Computed values

According to r2SCAN+D3(BJ), Hg substituting for Ag in AgC4N3 in Ima2 (1 in 4) (remark: doubtful) has a b-axis lattice constant of 9.979 Å.